Calculated properties

When Mg3ZnGa2P2N8 (space group P1) is calculated with HSE06+BSE, the index of refraction n at a wavelength of 589 nm accounting for electron-hole attraction is 2.169.
We ran PBEsol on SnSi$_3$O$_8$ (space group Cmmm) (remark: without LO-TO splitting) and found that its highest optical phonon frequency at Γ is 893 cm-1.
When SrTaNO2 (space group Ima2) (-1.5% biaxial strain in the (001) plane) is calculated with evGW0@r²SCAN, the computed band-gap energy is 1.90 eV. When unstrained SrTaNO2 (I4/mcm) is measured, the optical gap is 2.1 eV (powder, diffuse reflectance onset).
We ran PBEsol on MgZnO$_2$ (space group Cm) (ε$_{biax}$ = -1.6% in the (001) plane) and found that its average volume per atom is 11.7 Å³ per atom.
When Zn$_2$Zr$_3$O$_8$ (space group C2/m) is calculated with PBEsol, the average volume per atom is 12.7 Å³ per atom.
When RbAlSe$_2$O$_8$ (space group P$\bar{3}$m1) (P = 8 GPa) is calculated with RS-DDH, the computed minimum direct band gap is 7.138 eV and the median optical excitation energy is 15.52 eV.
When Gd2Ni2In (space group P4/mbm) is calculated with r2SCAN, the ΔH$_f$ is -0.45 eV/atom.
When Hf$_5$Cr (space group Cmmm) is calculated with LDA (remark: doubtful: it includes the strain energy of another functional's geometry), the ΔH$_f$ is 0.12 eV/atom.
We ran MACE-MPA-0 (machine-learned potential) on TiVCrN3 (space group P3m1) and found that its ΔH$_f$ is -1.11 eV/atom.
We ran SCAN+rVV10 on Sr3RuFe2Se9 (space group P-3m1) and found that its electronic DOS in a window of about ±0.4 eV centered on the Fermi energy is 0.717 states/eV per atom, its near-E$_F$ spin polarization is -30.69 % and its largest local spin magnetic moment μ$_{spin}$ is 3.079 μ_B.
We ran Hartree-Fock on H4GeNCl3 (space group R3) and found that its median optical excitation energy is 15.61 eV.
We ran MN15-L on 2H-barium nickelate (space group P6_3/mmc) and found that its computed band-gap energy is 1.80 eV.
When Cu3As2O8 (space group P-1) is calculated with HSE06 (remark: not the ground state), the computed band-gap energy is 3.34 eV.
We ran r2SCAN on HfZr$_2$NbO$_8$ (space group I4/mmm) and found that its average volume per atom is 10.7 Å³ per atom.
When TiMoIr4Ag2 (space group P-4m2) is calculated with SevenNet-0 (machine-learned potential), the elastic stiffness constant C$_{44}$ is 59.37 GPa, the isotropic Poisson ratio (VRH) is 0.398, the longitudinal sound speed in the polycrystalline material is 4.498 km s⁻¹, the aggregate shear-wave velocity V$_S$ is 1.850 km s⁻¹ and the Θ$_D$ (elastic) is 250.7 K.
When Y$_2$Pt$_2$In (space group P4/mbm) (ε$_{biax}$ = -1.5% in the (001) plane) is calculated with r2SCAN (remark: doubtful), the electronic DOS in a window of about ±0.2 eV centered on the Fermi energy is 0.567 states/eV per atom and the strain energy per atom is 4.716 meV atom⁻¹.
We ran LDA on MgAl2Se4 (space group Ima2) (C2 order) and found that its effective mass of electrons is 0.18 m₀.
We ran HSE06 on TiNiAl$_4$ (space group F222) and found that its average volume per atom is 14.9 Å³ per atom.
We ran PBEsol on CaSbO$_3$ (space group C2/m) and found that its lowest optical phonon frequency at Γ (imaginary shown as negative) is 16.15 cm-1, its orientationally averaged electronic relative permittivity ε$_r$,∞ is 5.992 and its isotropically averaged refractive index n(λ → ∞) is 2.448.
When Mg3LiCu2 (space group P4/mmm) is calculated with HSE06, the computed band-gap energy is 0.00 eV.
We ran MACE-MPA-0 (machine-learned potential) on BaMn2NP (space group Cmcm) (remark: not the ground state) and found that its average volume per atom is 15.9 Å³ per atom.
When Zr$_6$NiBi$_2$ (space group P$\bar{6}$2m) is calculated with HSE06, the ΔH$_f$ is -0.47 eV/atom.
We ran vdW-DF-cx on MoNi3 (space group P63/mmc) and found that its electronic DOS in a window of about ±0.2 eV centered on the Fermi energy is 1.052 states/eV per atom.
We ran r²SCAN+D3(BJ)-ATM on Ga$_6$AlPSb$_6$ (space group Imm2) and found that its average volume per atom is 27.1 Å³ per atom.